Calculated properties

Task: estimate the LDA on PBEsol geometries result for randomly distributed substitutional Si on Co sites in Co₂Si in Pnma (defect concentration 9% on the Co sublattice, 6.2 per 100 sites overall, FM starting configuration) (remark: any ferromagnetism of this host is weak, and may not be real).
Answer: average magnitude of the atomic magnetic moments 0.04 μ_B and maximum absolute atomic magnetic moment 0.26 μ_B

Q: What does r2SCAN on PBEsol geometries give for randomly distributed O interstitials in CoAl in Pm3̄m (2.8 for every 100 sites of the host lattice, starting from ferromagnetic order) (remark: some moments ended antiparallel, which may not be the lowest order; the interstitials may not be on their most stable site; this functional tends to overestimate metals' moments)?
A: The average magnitude of the atomic magnetic moments is 0.17 μ_B and the maximum absolute atomic magnetic moment is 0.88 μ_B.